Computed values

At the DFT-HSE06 level, Ga₇P₄Sb₃ (Cm, monoclinic) (Cm order with 33% unlike pairs) shows a calculated direct band gap of 1.067 eV.
At the DFT-PBEsol level, Au₃La₃As₄ (I4̄3d, cubic) (remark: doubtful) shows a directionally averaged hole effective mass (harmonic mean) of 0.698 m₀.